Simulation summary

Hf1 O4 Zr1 (Pc), gold atom occupying a hafnium lattice site (AuHf), ferroelectric orthorhombic phase with alternating (001) planes of Hf and Zr, q = -2, S = 1/2, near-C1 symmetry
functional: HSE06 hybrid DFT
net spin on all the Au atoms: 0.56 electrons
net spin on all the Hf atoms: 0.01 electrons
net spin on all the O atoms: 0.42 electrons
net spin on all the Zr atoms: 0.01 electrons